DFT results

TiN(001)/monoclinic ZrO2(010)/TiN(001) capacitor with excess oxygen (5.5 atoms/nm²), N atom (bonded to 1 N at 1.37 Å and 3 Ti at 2.06 to 2.08 Å; bonded to the added N; in the electrode's outer plane) at interstitial N (0.7 Å outside the electrode's outer plane) in a stack | r²SCAN ΔSCF (remark: atoms' shifts narrowly missed their lab check; one small model of the interface; includes a wider rearrangement of the stack) | XPS binding-energy shift of N 1s from the same atom's defect-free value: 1.07 eV
SiGe:Al (F-43m, N_Al = 3.7×10²⁰ cm⁻³, 1.56% of Si sites), ordered alloy, periodic array of neutral dopants, at the undoped r2SCAN lattice, no spin-orbit coupling | LAK on r²SCAN geometries (remark: the same calculation in HSE06 missed its lab check) | optical effective mass of the undoped host at the same hole concentration in the rigid-band approximation: 0.314 m_e | unscreened plasma energy of the undoped host in the rigid-band approximation at the same hole concentration: 1.27 eV
the intermediate in the aqueous cleavage of the Si-O bond of Si(OH)3-OH by HF with H3O⁺, 3 further explicit waters, etchant at 1 mol/L, its parts already together, associative path; at this point: adduct | ωB97M-V/SMD//B3LYP-D4 | Wiberg bond order (WBO) of the silicon–oxygen bond to the leaving group: 0.41 | partial charge on the central Si from IAO population analysis: 1.94 e | charge of the departing O atom in the intrinsic atomic orbital basis: -0.71 e | Wiberg bond order (WBO) of the new silicon–fluorine bond: 0.52
NO* adlayer on Si–Ti-terminated C54-TiSi2(131) (cell axes a < b < c), 1.11 nm² cell | harmonic free energies on optB88-vdW//rev-vdW-DF2 (remark: not checked against measurements; rough, and ignores reactions; a lower bound, as no denser layer was counted) | equilibrium surface density of the adlayer, 200 °C, 10 Pa NO: 8.1 per nm² | equilibrium surface density of the adlayer, 300 °C, 10 Pa NO: 7.2 per nm² | equilibrium surface density of the adlayer, 400 °C, 10 Pa NO: 7.2 per nm²
α-cristobalite SiO2(101) surface with 4.9 single silanols/nm², etch step (*O)3SiF + PF3(g) → (*O)2SiF2 + *OPF2 (PF3 breaking the Si-O back bond), 1.63 nm² cell | transition-state theory on HSE06-D3(BJ)//r²SCAN+rVV10 with a ωB97M-V cluster correction (remark: r2SCAN+rVV10 missed its lab check on barriers) | log10 of the elementary-step rate per free surface site in s⁻¹ from the gas at p = 1 Torr and T = 25 °C: -30.5 | log10 of the elementary-step rate per free surface site in s⁻¹ from the gas at p = 1 Torr and T = 250 °C: -17.0 | log10 of the elementary-step rate per free surface site in s⁻¹ from the gas at p = 1 Torr and T = 600 °C: -9.5 | log10 k (k in s⁻¹, reaction from the adsorbed state, 25 °C): -24.1 | log10 k (k in s⁻¹, reaction from the adsorbed state, 250 °C): -8.8 | log10 k (k in s⁻¹, reaction from the adsorbed state, 600 °C): -0.7
w-aluminium nitride, Ti on the Al site (TiAl), neutral, 1 unpaired electron | HSE06 (partly with r²SCAN force constants) + T-matrix (remark: not checked against measurements; leaves out scattering by the defect's spin or reorientation) | ν_res for phonon scattering: 4.6 THz
gas-phase reaction RuO4 + Si(OH)2(OSiH3)2 → RuO3(OSi(OH)(OSiH3)2)(OH), second reactant: a molecular model of a geminal silanol; surface modeled: silica | ωB97X-D3(BJ) (remark: a species has a lower, rearranged form) | H···O separation in the product after cleavage of this bond: 1.86 Å | Mayer bond order between the formerly bonded H and O atoms in the product: 0.02 | interatomic distance R(Ru-O) of the newly created bond in the product: 1.97 Å | MBO of the newly formed Ru–O bond in the product: 0.73 | interatomic distance R(H-O) of the newly created bond in the product: 0.98 Å | MBO of the newly formed H–O bond in the product: 0.93
amorphous InGaZnO4 of low density (5.24 g/cm³), O atom (bonded to 2 In and 2 Zn; 3.40 Å from the defect) at an O vacancy holding one H (charge +1; as H on metal; the missing O was bonded to 1 Ga and 2 Zn; nearest metals Ga at 1.9 Å, Zn at 2.1 Å, Zn at 2.2 Å, Zn at 3.0 Å and Ga at 3.0 Å) | DFT (r2SCAN) (remark: not checked against measurements; a learned potential made the glass; includes a lasting rearrangement of the glass; without the cell's charged background, about 0.2 eV higher per unit of positive charge; with the core hole its sign may differ) | O 1s binding energy shift in the initial-state approximation, relative to the O mean in the pristine film: -0.26 eV | initial-state ΔBE(O 1s) vs. the same atom without the defect: 0.19 eV